Computed values

Within PBEsol on rescaled r2SCAN geometries (VASP), Sn substituting for P at the (111) coherent twin boundary in boron phosphide (F-43m) (a rotation twin, charge -1) (remark: not checked against measurements; uncertain by about 0.005 eV from the potential step across the fault) is found to have a dopant segregation energy at the site closest to the fault plane, taken from the side of the polar fault with the lower dopant energy, negative values meaning segregation is favored of -0.163 eV.

H occupying an interstitial site at a (4,1) stacking fault lying in the (0001) plane of silicon carbide (P63mc) (4H polytype, Zhdanov numbers counted towards the Si face, charge +1) was studied in PBEsol on rescaled r2SCAN geometries (VASP) (remark: not checked against measurements; uncertain by about 0.005 eV from the potential step across the fault), where its segregation energy at the lowest site near the fault centre, negative if bound, from the lower-energy side of the polar fault equals 0.015 eV.

Within r2SCAN meta-GGA, Cd solute atom at an Ti lattice site near the I2 SF on (0001) of titanium (P63/mmc) (remark: not checked against measurements; this method probably overstates the magnetism) is found to have a segregation energy at the site closest to the fault plane (negative = bound) of -0.365 eV.

Within HSE06 on r2SCAN geometries (VASP), N substituting for As at the (111) coherent twin boundary in boron arsenide (F-43m) (a rotation twin, charge 0) (remark: not checked against measurements) is found to have a segregation energy at the site closest to the fault plane (negative = bound) of 0.088 eV and an E_seg at the most stable site near the fault, negative for binding of 0.003 eV.